Al1 Pt6 Sc1 (P4/mmm, No. 123), Ag replacing Pt (next to 4 Al and 8 Pt), 1 out of 24 / DFT-PBEsol / substitutional energy: 0.69 eV
Hf5Co4Zn (P4/mmm), (110) surface, 8.9 Å film / hybrid DFT (HSE06) / calculated band gap: 0.00 eV
Ni2Ge (dinickel germanide) (P-62m, No. 189), As replacing Ge (site 1 of 2), 1 out of 9 / HISS (remark: doubtful: it relaxed to a cell whose proportions differ from the given one's by over 8%) / density of states within about 0.4 eV of the Fermi energy: 0.156 states/eV per atom
Al2 As3 Ga3 P2 (Cm, No. 8) / hybrid DFT (HSE06) / calculated band gap: 2.02 eV
Co2 Pt1, thin film exposing the (001) face, about 11 Å thick, with nickel in place of the outermost cobalt / DFT (r2SCAN) / calculated band gap: 0.00 eV
Fe1 P4 Ru1 (P2/m, No. 10), neutral Ru vacancy defect, 24-site supercell / MS-B86bl / calculated HOMO-LUMO energy gap ΔE_HL: 0.000 eV
Al2 N1 P1(010) slab (Cm, No. 8), 15.6 Å slab / PBEsol+D3 (remark: doubtful: it includes the strain energy of another functional's geometry) / surface formation energy: 1.38 J/m2
Al2 Ru3 Ta1(110) slab (P4/mmm, No. 123), 6.5 Å slab / HISS+SOC (remark: doubtful: it includes the strain energy of another functional's geometry) / surface formation energy: 2.99 J/m2
Mg1 Sc1 Se2 (P-3m1, No. 164), Cl replacing Se (next to 3 Mg and 3 Sc), 1 out of 18 / DFT (LDA) (remark: doubtful: it includes the strain energy of another functional's geometry) / substitutional energy: 0.57 eV
Ba2 In2 Zn3 (C2/m, No. 12), Al replacing Zn (4-fold site), 1 out of 12 / r2SCAN+SOC / density of states within about 0.4 eV of the Fermi energy: 0.655 states/eV per atom
low-temperature orthorhombic lanthanum copper oxide, K replacing La, 1 out of 8 / HISS / density of states within about 0.4 eV of the Fermi energy: 0.083 states/eV per atom
In1 N2 Sc1 (P-4m2, No. 115), neutral F interstitial, 32-atom supercell, elemental reference states / hybrid DFT (HSE06) (remark: doubtful: it includes the strain energy of another functional's geometry) / E_form: -0.39 eV
Sr2FeAuO6 (R-3), (11-20) surface, 8.4 Å film / hybrid DFT (HSE06) (remark: not the ground state) / density of states within about 0.2 eV of the Fermi energy: 0.120 states/eV per atom / spin polarisation in the vicinity of the Fermi level: 98.66 % / largest local magnetic moment (spin contribution): 3.245 μ_B
SrCu2SnSb2 (P-3m1) / MVS / density of states within about 0.4 eV of the Fermi energy: 0.152 states/eV per atom
Ba2ThAg2Se5 (C2/m), (010) surface, 8.7 Å film / hybrid DFT (HSE06) / ionization potential: 5.21 eV
Al1 Nb1 Pd14 (P4/mmm, No. 123), neutral O interstitial, 32-site supercell / DFT-PBEsol / density of states within about 0.4 eV of the Fermi energy: 0.967 states/eV per atom